Simulation summary

Within r²SCAN with a full core hole, an O atom (neighbours Zn at 1.90 Å (which has 4 O), Ga at 1.95 Å (5 O), Zn at 1.98 Å (4 O), In at 2.32 Å (6 O)) in low-density amorphous structure of InGaZnO4 at 5.53 grams per cubic centimetre (defect-free, quenched sample 1, 1 eV broadening, energy scale calibrated to ZnO's measured peak) (remark: not checked against measurements; a learned potential made the glass) is found to have an O K-edge absorption cross section at the 1st of 3 peaks of 1.26 Mb, an O K-edge XAS peak cross-section (peak 2 of 3) of 0.84 Mb and an absolute height of the 3rd of 3 oxygen K-edge absorption peaks of 0.44 Mb.